* Hf4Se5Te3 (Pm), sheet, 2 layers: N12-SX (remark: doubtful: this k-mesh is coarse for a metal) ionization energy 5.1 eV
* VOBr2 (Immm, #71), two-dimensional (2D) nanosheet, 1L: TM ionization energy 6.4 eV
* K2NiF4-type Ca2SiO4 (I4/mmm), (100) surface, 7.1 Å film: HSEsol ionization energy 5.0 eV
* InGa2BAs4 (R3m), (11-20) surface, 9.8 Å film: PBEsol ionization energy 4.8 eV
* ZrRb2Cl4Br2(101) slab (I4/m, #87), film thickness 17.9 Å: LDA ionization energy 6.8 eV
* CoPS(010) slab (P2_1/c, #14), film thickness 8.0 Å: HSE06 ionization energy 5.2 eV
* MgHg2Se3 (Imm2), (100) surface, 8.6 Å film: LDA ionization energy 5.7 eV
* Al2Ga3N2P3(100) slab (I-4m2, #119), film thickness 7.2 Å: HSE12s ionization energy 5.3 eV
* Hf2Se3(010) slab (P2_1/m, #11), film thickness 11.0 Å: HSE06 ionization energy 4.4 eV
* AgYS2(100) slab (C2, #5), film thickness 6.6 Å: HISS ionization energy 6.8 eV
* CaSr2I6, neutral vacant calcium site in a sheet, 45-atom supercell: r²SCAN ionization energy 6.8 eV
* CaCs2I4(100) slab (I4/mmm, #139), film thickness 9.1 Å: HISS ionization energy 6.2 eV
* GaMgNO(100) slab (Pca2_1, #29), film thickness 11.2 Å: SOGGA ionization energy 4.9 eV
* BaSiF6(110) slab (Fm-3m, #225), film thickness 12.1 Å: HSE12+SOC ionization energy 9.5 eV
* HfSn2Se6 (R-3), sheet, 1 layer: LDA ionization energy 6.3 eV
* MoRb2O2S2(001) slab (C2/c, #15), film thickness 4.2 Å: LDA ionization energy 5.6 eV
* Ta2SrO6(11-20) slab (P-31m, #162), film thickness 5.3 Å: HSE06 ionization energy 7.7 eV
* KLiS (P4/nmm), (100) surface, 17.1 Å film: BLYP ionization energy 3.9 eV
* PbCa2(100) slab (Pnma, #62), film thickness 14.7 Å: HSE06 ionization energy 2.8 eV
* NiRb2H4(100) slab (I4/mmm, #139), film thickness 14.6 Å: PBEsol ionization energy 3.3 eV
* Bi3ScSe6(010) slab (P2_1/m, #11), film thickness 6.0 Å: LDA ionization energy 5.2 eV
* BiAuO2(001) slab (P2_1/m, #11), film thickness 11.8 Å: HSE06 ionization energy 5.3 eV
* Sn2GeSe3(11-20) slab (P3m1, #156), film thickness 6.2 Å: HISS ionization energy 5.1 eV
* MgRb2Cl2Br2(100) slab (I4/mmm, #139), film thickness 10.0 Å: PBEsol ionization energy 5.8 eV
* LaHI2, neutral vacant hydrogen site in a sheet, 64-atom supercell: r2SCAN+D3(BJ)-ATM ionization energy 4.4 eV
* GeSSe (Pmm2, #25), two-dimensional (2D) nanosheet, 1L: LDA (remark: doubtful) ionization energy 4.6 eV
* Sn2TeS6 (P-31m, #162), two-dimensional (2D) nanosheet, 1L: LDA ionization energy 6.3 eV
* AlSc4YN6(100) slab (C2/m, #12), film thickness 14.2 Å: r²SCAN ionization energy 3.2 eV
* HfSn4SSe9 (Cm), sheet, 1 layer: rVV10 (remark: doubtful) ionization energy 6.0 eV
* Li6S2Se (I4/mmm), (101) surface, 7.9 Å film: LDA ionization energy 5.2 eV
* Cu2SiS2Se(010) slab (Imm2, #44), film thickness 5.5 Å: vdW-DF-cx ionization energy 4.8 eV
* AcHO2(010) slab (P2_1/m, #11), film thickness 12.2 Å: HSE06 ionization energy 4.7 eV